First-principles data

Task: estimate the PBEsol+DMFT result for titanium aluminide (TiAl) (I4_1/amd).
Answer: long-time d-shell moment in the paramagnet (maximum over sites) 0.135 Bohr magnetons and maximum instantaneous local moment of a d shell 1.659 Bohr magnetons

Q: What does PBEsol+DMFT give for Ni2CaP2O8 (R-3)?
A: The long-time d-shell moment in the paramagnet (maximum over sites) is 1.874 Bohr magnetons and the maximum instantaneous local moment of a d shell is 1.907 Bohr magnetons.

Q: What does PBEsol+DMFT give for N substituting for O in cubic perovskite BaNbO3 (Pm-3m) (1 in 24)?
A: The long-time d-shell moment in the paramagnet (maximum over sites) is 0.181 Bohr magnetons and the maximum instantaneous local moment of a d shell is 1.482 Bohr magnetons.

Task: estimate the PBEsol+DMFT result for Ni3Pt2Si2 (C2/m).
Answer: long-time d-shell moment in the paramagnet (maximum over sites) 0.068 Bohr magnetons, maximum instantaneous local moment of a d shell 0.980 Bohr magnetons and quasiparticle mass enhancement 1.251

Task: estimate the PBEsol+DMFT result for substitutional magnesium on the nickel site in trirutile nickel tantalate (1 in 4).
Answer: long-time d-shell moment in the paramagnet (maximum over sites) 1.859 Bohr magnetons and maximum instantaneous local moment of a d shell 1.901 Bohr magnetons

Q: What does PBEsol+DMFT give for a neutral V interstitial in W3VS5Se3 (P3m1) (36-atom cell)?
A: The long-time d-shell moment in the paramagnet (maximum over sites) is 2.356 Bohr magnetons and the maximum instantaneous local moment of a d shell is 2.696 Bohr magnetons.

Task: estimate the PBEsol+DMFT result for the (100) surface of TbNi2P2 (I4/mmm) (7.7 Å film).
Answer: long-time d-shell moment in the paramagnet (maximum over sites) 0.054 Bohr magnetons, maximum instantaneous local moment of a d shell 0.974 Bohr magnetons and quasiparticle mass enhancement 1.144

Task: estimate the PBEsol+DMFT result for PtRh2Ir (P4/mmm).
Answer: long-time d-shell moment in the paramagnet (maximum over sites) 0.099 Bohr magnetons, maximum instantaneous local moment of a d shell 1.296 Bohr magnetons and quasiparticle mass enhancement 1.113

Task: estimate the PBEsol+DMFT result for MoTiHf6C6N2 (Imm2).
Answer: long-time d-shell moment in the paramagnet (maximum over sites) 0.191 Bohr magnetons, maximum instantaneous local moment of a d shell 1.746 Bohr magnetons and quasiparticle mass enhancement 1.071

Task: estimate the PBEsol+DMFT result for the (010) VMoW2O8 surface (Cmm2) (10.2 Å film) (remark: doubtful: the result may owe much to the strain of another method's geometry).
Answer: long-time d-shell moment in the paramagnet (maximum over sites) 2.096 Bohr magnetons and maximum instantaneous local moment of a d shell 2.490 Bohr magnetons

Q: What does PBEsol+DMFT give for the (100) face of lanthanum titanium trioxide (LaTiO3) (C2/m) (13.1 Å film)?
A: The long-time d-shell moment in the paramagnet (maximum over sites) is 0.159 Bohr magnetons, the maximum instantaneous local moment of a d shell is 1.276 Bohr magnetons and the quasiparticle mass enhancement is 1.247.

Task: estimate the PBEsol+DMFT result for V2Ti2CN3 (R-3m).
Answer: long-time d-shell moment in the paramagnet (maximum over sites) 0.673 Bohr magnetons and maximum instantaneous local moment of a d shell 1.879 Bohr magnetons

Task: estimate the PBEsol+DMFT result for Bi2MnMgS4Cl2 (C2/m) (remark: not the ground state).
Answer: long-time d-shell moment in the paramagnet (maximum over sites) 4.802 Bohr magnetons and maximum instantaneous local moment of a d shell 4.823 Bohr magnetons

Q: What does PBEsol+DMFT give for cubic chromium nitride (remark: not the ground state)?
A: The long-time d-shell moment in the paramagnet (maximum over sites) is 2.650 Bohr magnetons and the maximum instantaneous local moment of a d shell is 2.904 Bohr magnetons.

Task: estimate the PBEsol+DMFT result for a neutral fluorine interstitial in h-lithium manganese borate (36-atom cell) (remark: not the ground state).
Answer: long-time d-shell moment in the paramagnet (maximum over sites) 4.872 Bohr magnetons and maximum instantaneous local moment of a d shell 4.885 Bohr magnetons

Task: estimate the PBEsol+DMFT result for the (100) PdFeP surface (P4/nmm) (9.0 Å film).
Answer: long-time d-shell moment in the paramagnet (maximum over sites) 1.726 Bohr magnetons, maximum instantaneous local moment of a d shell 2.268 Bohr magnetons and quasiparticle mass enhancement 2.883

Task: estimate the PBEsol+DMFT result for PdTlF3 (Pm-3m).
Answer: long-time d-shell moment in the paramagnet (maximum over sites) 1.821 Bohr magnetons and maximum instantaneous local moment of a d shell 1.866 Bohr magnetons

Task: estimate the PBEsol+DMFT result for a (010)-oriented slab of NiCo2AgF8 (about 10 Å thick (on the ordered crystal's own axes)) (remark: not the ground state).
Answer: long-time d-shell moment in the paramagnet (maximum over sites) 2.906 Bohr magnetons and maximum instantaneous local moment of a d shell 2.922 Bohr magnetons

Q: What does PBEsol+DMFT give for a neutral aluminum-on-cobalt antisite defect (site 1 of 2) in Al6NiCo3Ru2 (Pmmm) (24-atom cell)?
A: The long-time d-shell moment in the paramagnet (maximum over sites) is 0.297 Bohr magnetons and the maximum instantaneous local moment of a d shell is 1.349 Bohr magnetons.

Q: What does PBEsol+DMFT give for the neutral lanthanum vacancy in NiLaGeN (P4/nmm) (32-atom cell)?
A: The long-time d-shell moment in the paramagnet (maximum over sites) is 0.091 Bohr magnetons and the maximum instantaneous local moment of a d shell is 0.998 Bohr magnetons.

Q: What does PBEsol+DMFT give for substitutional silver on the rhodium site in Pt6RhMn (I4/mmm) (1 in 4)?
A: The long-time d-shell moment in the paramagnet (maximum over sites) is 4.008 Bohr magnetons and the maximum instantaneous local moment of a d shell is 4.101 Bohr magnetons.

Task: estimate the PBEsol+DMFT result for Pt2FeW (P4/mmm).
Answer: long-time d-shell moment in the paramagnet (maximum over sites) 2.607 Bohr magnetons and maximum instantaneous local moment of a d shell 2.805 Bohr magnetons

Task: estimate the PBEsol+DMFT result for Ir5Cr (Cmmm).
Answer: long-time d-shell moment in the paramagnet (maximum over sites) 0.668 Bohr magnetons, maximum instantaneous local moment of a d shell 2.120 Bohr magnetons and quasiparticle mass enhancement 1.255

Q: What does PBEsol+DMFT give for ordered Fe5Sn0.5Si0.5 (C2/m)?
A: The long-time d-shell moment in the paramagnet (maximum over sites) is 2.183 Bohr magnetons and the maximum instantaneous local moment of a d shell is 2.521 Bohr magnetons.